DFT results

At the PBEsol level, CaPbSn$_{2}$O$_{6}$ in #123 shows a relative energy vs. the Pmm2 polymorph of 24.45 meV atom⁻¹.